Computed values

gas-phase dissociative ionization e⁻ + SeHMe → SeMe⁺ + H + 2 e⁻ by CCSD(T)//ωB97X-D3(BJ) (remark: not checked against measurements) -> E_th (thermochemical, 0 K) 12.04 eV